According to rSCAN, NbRhCo2 (P4/mmm) has a density of electronic states g(E) within roughly 0.2 eV on either side of the Fermi level of 0.730 states/eV per atom and an average Fermi velocity of 3.423 10⁵ m/s.
At the WC level, Ta3Nb3Ir2 (R32) shows a density of electronic states g(E) within roughly 0.2 eV on either side of the Fermi level of 0.565 states/eV per atom.
According to r²SCAN+SOC, Mg3CuS3Se (Cm) (on the lattice of Mg3CdS3Se) has a density of electronic states g(E) within roughly 0.2 eV on either side of the Fermi level of 0.612 states/eV per atom.
At the mBEEF level, L12 Al3Ti (-0.5% biaxial strain in the (001) plane) shows a density of electronic states g(E) within roughly 0.2 eV on either side of the Fermi level of 0.540 states/eV per atom, an average Fermi velocity of 5.409 10⁵ m/s, an E(ε) − E(0) of 2.220 meV/atom and a mean in-plane stress (negative in compression) of -1.353 GPa.
At the r²SCAN+SOC level, ordered W1.5Mo1.5Sn0.5Ge0.5 (R3, No. 146) shows a density of electronic states g(E) within roughly 0.2 eV on either side of the Fermi level of 0.471 states/eV per atom.
At the DFT-PBEsol level, PtTa5 (C2/m, No. 12) shows a density of electronic states g(E) within roughly 0.2 eV on either side of the Fermi level of 0.655 states/eV per atom, a Hill-averaged shear modulus GH of 82.08 GPa, an aggregate Young's modulus Y (VRH) of 220.1 GPa, a Voigt-Reuss-Hill Poisson ratio ν_VRH of 0.341, a longitudinal sound speed in the polycrystalline material of 4.372 km s⁻¹ and a transverse sound velocity vt of the polycrystalline aggregate of 2.150 km s⁻¹.
At the DFT-PBEsol level, Pd2NiSn (Fm-3m) (on the lattice of Pd2AgSn) shows a density of electronic states g(E) within roughly 0.2 eV on either side of the Fermi level of 0.665 states/eV per atom, an average Fermi velocity of 5.304 10⁵ m/s and a highest spin magnetic moment among all atomic sites of 0.000 Bohr magnetons.
According to DFT-HSE06, AuAl (Cm, No. 8) has a density of electronic states g(E) within roughly 0.2 eV on either side of the Fermi level of 0.215 states/eV per atom.
According to MS-B86bl, BaCa4Cd (P4/mmm) has a density of electronic states g(E) within roughly 0.2 eV on either side of the Fermi level of 1.073 states/eV per atom.
At the WC level, cubic ReO3 (Pm-3m) (+1.5% uniaxial strain along [111], other dimensions held) shows a density of electronic states g(E) within roughly 0.2 eV on either side of the Fermi level of 0.225 states/eV per atom, an average Fermi velocity of 8.551 10⁵ m/s, an E(ε) − E(0) of 3.246 meV/atom and a uniaxial stress σ (positive in tension) of 5.080 GPa.
At the DFT-HSE06 level, WNb (Cmmm, No. 65) shows a density of electronic states g(E) within roughly 0.2 eV on either side of the Fermi level of 0.606 states/eV per atom and an average Fermi velocity of 7.953 10⁵ m/s.
At the DFT-r2SCAN level, SnCuSc2 (P4/mmm, No. 123) shows a density of electronic states g(E) within roughly 0.2 eV on either side of the Fermi level of 0.704 states/eV per atom, an average Fermi velocity of 3.164 10⁵ m/s, an intraband plasma frequency ωp (isotropic average) of 3.487 eV, an intraband plasma frequency ωp (E ∥ ab) of 3.939 eV, a free-carrier plasma energy in the c direction of 2.336 eV and a product of resistivity and electron mean free path, averaged over directions of 15.95 10⁻¹⁶ Ω m².